Simulation summary

r²SCAN run on LiAg7Ta4Nb4O24 (101) in No. 107 finished: surface energy = 1.17 J/m²